Simulation summary

isolated Co adatom on Ru(0001) with 25% Sn in the top layer by DFT-PBEsol (remark: the added element's arrangement is assumed) => nearest Ru neighbor distance in the transition-state geometry of the most favorable hop 2.18 Å, height above the topmost atom of the clean surface at the saddle point of the lowest-barrier hop 1.37 Å, Bader charge at the transition state for the most favourable hop 0.07 e, unsigned Hirshfeld spin moment of the adatom in the transition state for the easiest hop 1.59 μ_B
gas-phase reaction SnMe3(NHtBu) → SnMe3(NH2) + Me2C=CH2 by PBE0-D3(BJ) => absolute value of the TS imaginary frequency 1023 cm^-1, breaking C-H bond length in the transition state 1.700 Å, breaking N-C bond length in the transition state 1.566 Å, transition-state N-H bond length (bond being formed) 1.138 Å